First-principles data

PBEsol with a finer k-mesh on r²SCAN+rVV10 geometries predicts that a shorted capacitor of polar (Pca21) Hf0.5Zr0.5O2 (001) between Ru(0001) electrodes (8 cation planes thick, ordered alloy, hcp Ru strained to fit the film, abrupt single-domain model, polarization counted from cubic fluorite, polarized from bottom to top, with one O vacancy in the outermost layer at the top interface, one per 79 Å², neutral cell) (remark: not checked against measurements; the electrode is strained by up to 5.9%) has an uncorrected vacancy formation energy referenced to O2 at 0 K of 3.79 eV.